First-principles data

1. gaseous BCl(OH2), name: aquachloroboron: ωB97M-V without VV10//ωB97X-D3(BJ) (remark: not checked against measurements) mean static electronic polarizability volume α′ 6.36 Å³
2. H-covered 4H-SiC(000-1), reaction SiH2(g) + H* → SiH3* (insertion in a surface bond) at a surface C atom, 0.98 nm² cell: r2SCAN+rVV10 (remark: not checked against measurements; a structure isn't fully relaxed) transition-state energy relative to the separated reactants -0.06 eV